Calculations on Ga$_{4}$S$_{3}$Se (Cm, monoclinic) with r2SCAN+D3(BJ) yield an avg. distance from Se to its 3 NNs of 2.429 Å and an avg. distance from S to its 3 NNs of 2.335 Å. With r2SCAN+D3(BJ), we obtain for Pt$_{2}$SSe$_{5}$Sn (Cm, monoclinic) an avg. distance from Se to its 3 NNs of 2.583 Å.